Computed values

B2 IrAl
functional: r2SCAN+SOC
density of states within about 0.2 eV of the Fermi level: 0.204 states/eV per atom